1. tantalum carbide [P6$_3$mc]: PBE ρ 11.39 g/cm3, average nearest-neighbor distance 2.088 Å, cell length a 3.429 Å, unit-cell parameter c 16.58 Å, mean Ta-site bond distance (CN = 4) 2.091 Å; vs lab value: TaC (cubic, Fm-3m): density = 14.5 g/cm³ (293 K)
2. ordered Ge$_{0.25}$Si$_{0.75}$ [Cm]: PBEsol atomic volume 21 Å^3/atom
3. DyV$_2$Ni$_{10}$ [Immm]: PBE atomic volume 12 Å^3/atom
4. Li2BiNbO6 [R-3]: PBEsol ΔH$_f$ -1.9 eV atom⁻¹
5. Mg$_4$GeBr$_4$ [P$\bar{4}$3m]: PBE+D3(BJ) calculated lowest direct band-gap energy E$_{dir}$ 0.723 eV
6. SnSi$_2$ [C2/m], [001] axis strained uniaxially by +1%: GFN1-xTB (tight binding) atomic volume 24 Å^3/atom
7. Pt$_2$PAsSe$_6$ [Cm], same cell size and shape as Ni$_2$PAsSe$_6$: TPSS DOS within ~0.2 eV of E$_F$ 0.512 states/eV per atom
8. Ge$_4$S$_2$SeTe [Pm]: LDA (remark: doubtful: it includes the strain energy of another functional's geometry) ΔH$_f$ -0.2 eV atom⁻¹